Calculated properties

Calculations on V_S[0] in ordered In1.5Ga0.5S1.5Se1.5 (space group R3) (40-atom cell, from the pure elements) with LDA (remark: doubtful: it includes the strain energy of another functional's geometry) yield a formation energy of 2.17 eV.
With BEEF-vdW, we obtain for V_Se[0] (site 1 of 5) in a sheet of Hf2TaSSe5 (27-atom cell) a work function of 5.12 eV.
With HSE12s, we obtain for Al2B4SbPAs4 (space group Cm) a bulk modulus K of 111 GPa.
Calculations on Bi_Te (site 5 of 6) in HfMo3Se2Te6 (space group P3m1) (1 in 24) with r²SCAN+rVV10 yield an a-axis length of 3.562 Å, a unit-cell edge length c of 27.82 Å, an avg. dopant–NN distance (3 neighbors) of 2.879 Å and an atomic volume change ΔΩ/Ω0 of 0.015 %.
Calculations on Br_I in Na2ScO6I (space group R-3) (1 in 4) with r²SCAN+D3(BJ)+SOC yield a substitution energy of 5.09 eV.
Calculations on a (010)-oriented surface of lithium lead oxide (Li2PbO3) (space group C2/c) (13.9 Å film) with MACE-MPA-0 (machine-learned potential) yield an E_surf of 1.37 J/m².
With r²SCAN+rVV10, we obtain for Nb_Al (next to 8 Al and 4 Ti) in TiAl2 intermetallic (space group I41/amd) (1 in 16) a substitution energy of 0.76 eV.
With mTASK, we obtain for Rb2HOBr(100) surface (space group P21/m) (13.1 Å film) an ionization potential (IP) of 3.99 eV.